DFT results

formula; symmetry; case; theory; calculated band gap [eV]
Ru₂Si; -; (010) slab, ~8 Å thick, outermost Ru replaced by Pd; HSE12; 0.00
BaCa2Sn; Cmcm; -; HSE03+SOC; 0.00